r²SCAN run on cubic Laves phase ZrIr2, (331) slab, outermost layer Ir, subsurface Zr finished: E_vac − E_F = 4.20 eV
r²SCAN run on WC-type TaN, dilute solid solution of cobalt (remark: it replaces Ta; with a chemical potential of -1.59 eV for the replaced atom) finished: solution energy relative to the elemental solute = 2.01 eV
HSE06 run on HfZrO4 (Pc), lanthanum-lanthanum pair (La_Hf–La_Hf), modeled as an ordered alloy (remark: the host may rearrange around La_Hf–La_Hf(+2); La_Hf–La_Hf can rearrange into a lower defect; the host may rearrange around La_Hf(+2)) finished: pairing energy (Fermi level at the host's own trapped hole's level, energy cost of separating the pair) = 0.30 eV
HSE06 run on GeF2 (Pnma), (110) surface, ending in Ge over F, from the bulk band edges finished: E_vac − E_CBM = 2.37 eV
r2SCAN with HSE06 band edges run on diamond cubic Si (Fd-3m), Pd on Si's site, in the growth that favours it most (remark: further charges may be stable) finished: ΔE_f(q = 0) with the Fermi energy at the VBM = 2.01 eV, ΔE_f(q = -1) with the Fermi energy at the VBM = 3.06 eV, ΔE_f(q = -2) with the Fermi energy at the VBM = 4.48 eV
r²SCAN run on LiDyP4O12 (C2/c), (001) slab, outermost layer O, subsurface 2 O finished: specific surface energy = 0.78 J/m²
r²SCAN run on β-Ga2O3 (C2/m), fluorine-vacancy pair (F_O–V_O) finished: metastable triple donor level (+3/+2) above E_v = 1.89 eV, metastable double donor level (+2/+1) above E_v = 0.72 eV
r2SCAN+rVV10 run on BiInSe (Pnma) finished: V/N = 30.7 Å3/atom
r2SCAN with HSE06 band edges run on Sr2TiO3F2 (P4/nmm), praseodymium incorporated on the strontium sublattice, 2c site (0.25, 0.25, 0.4), most favorable growth conditions for this defect (remark: further charges may be stable) finished: ΔH_f (E_F = E_VBM + E_g/2) = -0.97 eV
HSE06 run on cubic Y2O3 (Ia-3), F on O's site next to Si on Y's site finished: triple donor level (+3/+2) above E_v = 0.47 eV, triple donor level (+3/+2) below E_c = 5.19 eV, transition level (+2/0) above E_v = 4.29 eV, transition level (+2/0) below E_c = 1.37 eV, acceptor level (0/-1) above E_v = 5.03 eV, acceptor level (0/-1) below E_c = 0.63 eV
r²SCAN run on B2 YRh (Pm-3m), (100) surface, ending in half a plane of Rh over Y finished: directionally averaged tensile surface stress = -1.0 N/m
r²SCAN run on CuZn3O(PO4)2 (C2/m), (11-1) slab, outermost layer O, subsurface O (out of ZnO), Zn (out of ZnO) and P finished: specific surface energy = 0.58 J/m²
HSE06 run on YPS4 (I4_1/acd), sulfur vacancy, on the 32g position, fractional coordinates 0.09, 0.11, 0.0 (remark: further charges may be stable) finished: double donor level (+2/+1) above E_v = 0.75 eV, double donor level (+2/+1) below E_c = 2.46 eV, donor level (+1/0) above E_v = 1.02 eV, donor level (+1/0) below E_c = 2.18 eV
HSE06 run on Cu0.5Ag0.5GaSe2 (I-42d), random substitutional alloy finished: calculated band gap with SOC = 1.28 eV, calculated bowing constant of the band gap = 0.28 eV
r²SCAN run on Hf2Co3Si4 (Pbcn), (100) slab, outermost layer Co, subsurface Si and, on the other side, outermost layer Si, subsurface Hf finished: mean E_surf = 2.45 J/m², half the trace of the mean surface stress tensor (tensile positive) = 1.7 N/m
r2SCAN with HSE06 band edges run on YAlTeO6 (P-31c), Y vacancy finished: number of singly occupied orbitals in the -2 charge state = 1, number of singly occupied orbitals in the -3 charge state = 0.00
HSE06 run on Ga27As26N (P1), oxygen incorporated on the nitrogen sublattice finished: donor level (+1/0) above E_v = 0.87 eV, donor level (+1/0) below E_c = 0.19 eV, acceptor level (0/-1) above E_v = 0.91 eV, acceptor level (0/-1) below E_c = 0.16 eV
r2SCAN+U run on MnPtF6 (R-3), (01-12) surface, ending in F over 2 F, from the bulk band edges finished: E_vac − E_CBM = 5.97 eV
r2SCAN+rVV10 with HSE06 band edges run on GeSe2 (Fdd2), gallium incorporated on the germanium sublattice, crystallographic site 8a located at 0, 0, 0 (remark: further charges may be stable) finished: acceptor level (0/-1) above E_v = 0.77 eV, acceptor level (0/-1) below E_c = 1.71 eV
r2SCAN+rVV10 run on AgCr2Te4 (Fd-3m) finished: formation enthalpy = -0.36 eV atom⁻¹
r²SCAN run on BiMg2O2(PO4) (Pnma), excess electron self-trapped as a small polaron finished: energy gain of the trapped state over the delocalized state = 0.45 eV, E_c − E_t = 1.67 eV, distortion energy E_dist = 1.22 eV, migration barrier = 0.12 eV
r²SCAN run on BaCu(SeO3)2 (Pmn2_1) finished: formation enthalpy = -1.43 eV atom⁻¹
DD-RSH-CAM run on brannerite-type ZnV2O6 (C2/m), lithium incorporated on the zinc sublattice finished: triple donor level (+3/+2) above E_v = 0.39 eV, triple donor level (+3/+2) below E_c = 4.48 eV
HSE06 run on AlN, beryllium-silicon pair (Be_Al–Si_Al) (remark: shallow levels aren't counted) finished: most positive stable net charge = 1 e, q_min (most negative stable charge) = 0 e